Calculated properties

| Formula | Symmetry | System | Theory | Work function φ [eV] |
|---|---|---|---|---|
| VNiSi | F-43m, cubic | (110) surface plane, thickness t = 9.7 Å | PBE | 4.67 |
| cubic SrSi<sub>2</sub> | - | (001) surface plane, thickness t = 9.8 Å | r2SCAN+D3(BJ) | 3.59 |